Formula, Space group, Functional, Result
Pd3SbP, P21/c, r²SCAN, dNN(Pd–P) 2.37 Å; dNN(Pd–Sb) 2.71 Å
CaMg6Al, Amm2, r²SCAN, Mg–Mg nearest-neighbor distance 3.09 Å; dNN(Mg–Al) 3.13 Å; dNN(Ca–Al) 3.18 Å
Sr2Ag3ZnSn4, P-4m2, r²SCAN, dNN(Ag–Sn) 2.71 Å; dNN(Zn–Sn) 2.77 Å; dNN(Sr–Sn) 3.51 Å
NaTlPdF6, P42nm, r²SCAN, dNN(Pd–F) 2.16 Å; dNN(Tl–F) 2.18 Å; dNN(Na–F) 2.24 Å
Sr3UO2(TeO3)4, C2/c, r²SCAN, dNN(U–O) 1.82 Å; dNN(Te–O) 1.84 Å; dNN(Sr–O) 2.46 Å
LaZnAl6, P4/mmm, r²SCAN, Al–Al nearest-neighbor distance 2.52 Å; dNN(Zn–Al) 2.62 Å; dNN(La–Al) 3.42 Å
SbI2Br3Cl6, C2/m, r2SCAN+rVV10, dNN(Sb–Cl) 2.37 Å; dNN(I–Br) 2.71 Å
YbAlPO, Pmc21, r²SCAN, dNN(Al–O) 1.82 Å; dNN(Al–P) 2.35 Å; dNN(Yb–O) 2.35 Å
Nb4AlC2, Cmcm, r²SCAN, dNN(Nb–C) 2.18 Å; dNN(Nb–Al) 2.62 Å
Cr3Co2N, P4132, r²SCAN, dNN(Cr–N) 1.99 Å; Co–Co nearest-neighbor distance 2.35 Å
SrLaPd2Ge4, Amm2, r²SCAN, dNN(Pd–Ge) 2.46 Å; dNN(La–Ge) 3.30 Å; dNN(Sr–Ge) 3.33 Å
Sc7Rh3, P63mc, r²SCAN, dNN(Sc–Rh) 2.64 Å
Ti6ZnAl, P4/mmm, r²SCAN, Ti–Ti nearest-neighbor distance 2.84 Å; dNN(Ti–Zn) 2.84 Å; dNN(Ti–Al) 2.85 Å
Pd6Te, R-3m, r²SCAN, Pd–Pd nearest-neighbor distance 2.58 Å; dNN(Pd–Te) 2.69 Å
Ni6PtCu2, C2/m, r²SCAN, Ni–Ni nearest-neighbor distance 2.41 Å; dNN(Ni–Cu) 2.46 Å; dNN(Ni–Pt) 2.53 Å
TiMoGaC, P-6m2, r²SCAN, dNN(Ti–C) 2.09 Å; dNN(Mo–C) 2.12 Å; dNN(Mo–Ga) 2.75 Å; dNN(Ti–Ga) 2.79 Å